Simulation summary

formula  symmetry  functional  computed band gap [eV]
SnZnGeO5  C2/c, No. 15  r2SCAN meta-GGA  2.54